First-principles data

clean Ru(0001) surface, C atom (in C8H10O2Ru; bonded to 2 H, C and Ru; one of 2 alike) of the adsorbed product of the step Ru(dmbd)(CO)3 → Ru(dmbd)(CO)2* + CO* (dmbd = 2,3-dimethylbutadiene), surface coverage 0.99 nm⁻² | RPBE ΔSCF on r²SCAN+rVV10 geometries (remark: its lab check passed, but had no case like this; the product may have lower forms; a charge-transfer final state, so the main line may lie higher) | C 1s binding energy (referenced to the Fermi level, calibrated to one measured line) 283.66 eV